1. 3C-SiC, vacancy-O pair (VSi–OC), 3C polytype, charge -1, spin 1/2, about Cs symmetry, nucleus: C with 4 Si at 1.88 to 1.91 Å, 2.93 Å from the atom with the most spin: DD-PBE0 on HSE06 geometries isotropic ¹³C hyperfine coupling a 14.8 MHz, axial ¹³C hyperfine coupling b (A∥ = a + 2b) 3.36 MHz, net spin on the atom (in its Voronoi cell) 0.031 electrons